Computed values

Calculations on Ti2Au2C (R-3m, #166) with WC yield a density of electronic states g(E) within roughly 0.2 eV on either side of the Fermi level of 0.461 states/eV per atom.

With r²SCAN+rVV10, we obtain for LaPtAlO6 (P312, #149) a density of electronic states g(E) within roughly 0.2 eV on either side of the Fermi level of 0.889 states/eV per atom.

Calculations on TaAg (P4/mmm, #123) with SCAN yield a density of electronic states g(E) within roughly 0.2 eV on either side of the Fermi level of 0.797 states/eV per atom and a Fermi velocity averaged over the Fermi surface of 5.839 10⁵ m/s.

Calculations on ZrTiCrC (P-6m2, #187) with MS0 (remark: doubtful) yield a density of electronic states g(E) within roughly 0.2 eV on either side of the Fermi level of 0.684 states/eV per atom, a spin polarisation near the Fermi level of -15.28 % and a highest spin magnetic moment among all atomic sites of 1.847 μ_B.

Calculations on CaPdGa2Ge (I4mm, #107) with r2SCAN yield a density of electronic states g(E) within roughly 0.2 eV on either side of the Fermi level of 0.297 states/eV per atom.

With LDA, we obtain for ZrTiPd2Si4 (Pm, #6) a density of electronic states g(E) within roughly 0.2 eV on either side of the Fermi level of 0.428 states/eV per atom.

With WC, we obtain for Hf3BN2 (Immm, #71) a density of electronic states g(E) within roughly 0.2 eV on either side of the Fermi level of 0.234 states/eV per atom.

Calculations on Ti3MoSi4 (Pm, #6) (-1.5% biaxial strain in the (001) plane) with PBEsol yield a density of electronic states g(E) within roughly 0.2 eV on either side of the Fermi level of 0.567 states/eV per atom, an E_strained − E_unstrained of 6.511 meV/atom and an average in-plane stress (tensile positive) of -4.718 GPa.

With HSE03, we obtain for CaNbB4 (P6/mmm, #191) a density of electronic states g(E) within roughly 0.2 eV on either side of the Fermi level of 0.289 states/eV per atom.

With r2SCAN, we obtain for TaNbPd (P4/nmm) (-1.5% biaxial strain in the (001) plane) a density of electronic states g(E) within roughly 0.2 eV on either side of the Fermi level of 0.696 states/eV per atom, an E_strained − E_unstrained of 6.555 meV/atom and an average in-plane stress (tensile positive) of -4.477 GPa.

Calculations on AgAl4 (R-3m, #166) (-3.6% uniaxial strain along [1-100], other dimensions held) with r2SCAN yield a density of electronic states g(E) within roughly 0.2 eV on either side of the Fermi level of 0.280 states/eV per atom, an E_strained − E_unstrained of 11.11 meV/atom and a stress along the uniaxial loading direction (positive for tension) of -6.650 GPa.

Calculations on TaCoNiAl (F-43m, #216) with MS2 (remark: doubtful: a missing or small moment may come from starting with too little spin, or none) yield a density of electronic states g(E) within roughly 0.2 eV on either side of the Fermi level of 0.980 states/eV per atom and a Fermi velocity averaged over the Fermi surface of 2.176 10⁵ m/s.

With r2SCAN, we obtain for Nb5W2 (R-3m) a density of electronic states g(E) within roughly 0.2 eV on either side of the Fermi level of 0.984 states/eV per atom.

With PBEsol, we obtain for TaWMo4CuIr (Pmm2) (+3% biaxial strain in the (010) plane) (remark: doubtful: the average over energy may be far from the value at the Fermi level itself, and can even change the other way) a density of electronic states g(E) within roughly 0.2 eV on either side of the Fermi level of 1.159 states/eV per atom.

With PBEsol+SOC, we obtain for A15 Nb a density of electronic states g(E) within roughly 0.2 eV on either side of the Fermi level of 1.473 states/eV per atom.

Calculations on ZrAgGe (I4/mmm, #139) with HSE06 yield a density of electronic states g(E) within roughly 0.2 eV on either side of the Fermi level of 0.229 states/eV per atom.